reaction Mo((CH3)3CN)2(N(CH3)2)2* + O* → Mo(CH3C(CH2)(CH3)N)((CH3)3CN)(N(CH3)2)2* + OH* on Mo(110) precovered with 9.1 O per nm², 1.75 nm² cell by r2SCAN+rVV10//rev-vdW-DF2 (remark: the same calculation in rev-vdW-DF2 missed its lab check on clean surfaces' barriers; the clean surface's cell may differ in width) → transition-state destabilisation relative to the clean surface, both energies referenced to the gas (positive = less stable) 2.43 eV
surface reaction Rh(acac)3(ads) → Rh(acac)2(ads) + acac(ads) on Rh(111) at an initial H coverage of 5.1 nm⁻², 1.57 nm² cell, acac: acetylacetonate by optB88-vdW//rev-vdW-DF2 (remark: the same calculation in rev-vdW-DF2 missed its lab check on clean surfaces' barriers; DFT didn't follow the whole path; the clean surface's value is doubtful) → transition-state destabilisation relative to the clean surface, both energies referenced to the gas (positive = less stable) 0.27 eV
the reaction Ru(C6H6)(chd)* → Ru(cyclo[CCHCHCHCHCH])(chd)* + H* on Ru(0001) precovered with 3.8 CO per nm², 1.59 nm² cell, chd: 1,3-cyclohexadiene by RPBE//rev-vdW-DF2 (remark: the clean surface's cell may differ in width) → transition-state destabilisation relative to the clean surface, both energies referenced to the gas (positive = less stable) 0.13 eV
decomposition of (CH₃)₃CN* to CH₃C(CH₂)(CH₃)N* + H* over silicon-terminated tetragonal MoSi₂(112) with preadsorbed nitrogen (7.3 atoms/nm²), 1.24 nm² cell by optB88-vdW//rev-vdW-DF2 (remark: the same calculation in rev-vdW-DF2 missed its lab check on clean surfaces' barriers; the layer has a lower arrangement that the search missed; the surface itself rearranges; may include a further rebuilding of the surface) → transition-state destabilisation relative to the clean surface, both energies referenced to the gas (positive = less stable) 0.04 eV
reaction Ir(EtCp)(chd)* → Ir(cyclo[C(CHCH3)CHCHCHCH])(chd)* + H* on Ir(111) precovered with 5.0 O per nm², 1.61 nm² cell, chd: 1,3-cyclohexadiene by optB88-vdW//rev-vdW-DF2 (remark: the same calculation in rev-vdW-DF2 missed its lab check on clean surfaces' barriers) → transition-state destabilisation relative to the clean surface, both energies referenced to the gas (positive = less stable) -0.02 eV
transfer of one hydrogen atom from Ni(CH₂CHCH₂)* to the surface, leaving Ni(CH₂CHCH)*, on Al/Ni-terminated NiAl(110) at an initial coverage of 12.8 Al* per nm², 0.94 nm² cell by RPBE//rev-vdW-DF2 (remark: the barrier may be too high, as the path starts above the reactants' lowest state; the surface itself rearranges; the barrier may be too low, as DFT didn't follow the whole path; it binds differently on the clean surface) → transition-state destabilisation relative to the clean surface, both energies referenced to the gas (positive = less stable) -0.76 eV
decomposition of adsorbed SiH₄ to adsorbed SiH₃ and adsorbed H on silicon-terminated C54 TiSi₂(111) with 7.3 preadsorbed chlorine atoms per square nanometer, 1.36 nm² cell by r2SCAN+rVV10//rev-vdW-DF2 (remark: the same calculation in rev-vdW-DF2 missed its lab check on clean surfaces' barriers; the layer has a lower arrangement that the search missed; the surface itself rearranges; counts from the reactant's rearranged layer; the top may be too high, as its layer is in a higher form than the reactant's; may include a further rebuilding of the surface; the clean surface's value is doubtful; it binds differently on the clean surface) → transition-state destabilisation relative to the clean surface, both energies referenced to the gas (positive = less stable) 0.71 eV
reaction Cu(dmap)2* → Cu(CH3N(CH3)CH2C(CH3)O)(dmap)* + H* on Al-terminated θ-CuAl2(001) precovered with 5.5 CH3 per nm², 1.83 nm² cell, dmap: 1-dimethylamino-2-propoxide by rev-vdW-DF2 (remark: this method missed its lab check on clean surfaces' barriers; the surface itself rearranges; the layer rearranges into a higher form than its reference, and a lower one may exist; it binds differently on the clean surface) → transition-state destabilisation relative to the clean surface, both energies referenced to the gas (positive = less stable) 1.63 eV
reaction ScI* → Sc* + I* on Al/Sc-terminated Al3Sc(111) precovered with 13.8 Al per nm², 1.16 nm² cell by optB88-vdW//rev-vdW-DF2 (remark: the same calculation in rev-vdW-DF2 missed its lab check on clean surfaces' barriers; the saddle has no imaginary mode on a rigid slab; the clean surface's value is doubtful) → transition-state destabilisation relative to the clean surface, both energies referenced to the gas (positive = less stable) 0.64 eV